DFT results

H1 Hg1 I1 (P1, #1) was studied in rev-vdW-DF2, where its volume equals 30.7 Å³ per atom.